Crystal  Symmetry  Case  Method  Remark  Result  experiment
Na2CdCl2Br2  I4/mmm  -  PET-OMat-S+D3(BJ) (machine-learned potential)  -  lowest optical-branch frequency at the BZ center (negative for an imaginary mode) -74.52 cm⁻¹  -
tungstia  P-421m  -1.5% equibiaxial strain in (100)  PBEsol  -  lowest optical-branch frequency at the BZ center (negative for an imaginary mode) 55.51 cm⁻¹  -
strontium monotelluride  P63/mmc  at a pressure of 1.5 GPa  r2SCAN  -  lowest optical-branch frequency at the BZ center (negative for an imaginary mode) 85.20 cm⁻¹; average high-frequency dielectric constant 5.378; mean long-wavelength refractive index 2.319; Δn (n_e − n_o) 0.014  SrTe (Fm-3m) at ambient pressure: refractive index = 2.408 (at 589 nm)
MgHgZnTe3  Cm  -  PET-OMAD-S (machine-learned potential)  -  lowest optical-branch frequency at the BZ center (negative for an imaginary mode) 26.68 cm⁻¹; mean phonon thermal conductivity κ_ph at a temperature of 300 K 1.489 W/(m·K); mean phonon thermal conductivity κ_ph at room temperature, excluding phonon-isotope scattering 1.501 W/(m·K)  -
NbPtAl2  P4/mmm  ε_[001] = +0.75%, uniaxial  r2SCAN  -  lowest optical-branch frequency at the BZ center (negative for an imaginary mode) 96.43 cm⁻¹  -
ordered Hf0.5Ti0.5Al  P4/mmm  +4.5% [001]/[110] shear strain  optB88-vdW  -  lowest optical-branch frequency at the BZ center (negative for an imaginary mode) 192.6 cm⁻¹  -
TiVAl2  I4/mmm  -  HISS  -  lowest optical-branch frequency at the BZ center (negative for an imaginary mode) 99.32 cm⁻¹  -
YAgSe2  P2/m  cell parameters taken from YAgS2  PBEsol  -  lowest optical-branch frequency at the BZ center (negative for an imaginary mode) 45.26 cm⁻¹; average high-frequency dielectric constant 9.826; mean long-wavelength refractive index 3.135  -
L12 FePt3  -  +0.8% equibiaxial strain in (001)  MEAM (force field)  not the ground state  lowest optical-branch frequency at the BZ center (negative for an imaginary mode) 119.0 cm⁻¹  -
La2MgZnN  P4/mmm  at 4.5 GPa  r2SCAN  -  lowest optical-branch frequency at the BZ center (negative for an imaginary mode) 20.34 cm⁻¹  -
Sc3CoIn2  P4/mmm  -1.2% equibiaxial strain in (110)  PET-OMat-S (machine-learned potential)  -  lowest optical-branch frequency at the BZ center (negative for an imaginary mode) 73.17 cm⁻¹  -
PtAl5  P-3m1  -  EAM (force field)  doubtful: it relaxed to a cell whose proportions differ from the given one's by over 8%  lowest optical-branch frequency at the BZ center (negative for an imaginary mode) 53.36 cm⁻¹  -